First-principles data

| Formula | Case | Method | Work function [eV] |
|---|---|---|---|
| GeTe (germanium monotelluride) | (100) film, about 12 Å thick, with Pb for the outermost Ge | GGA-PBEsol | 5.3 |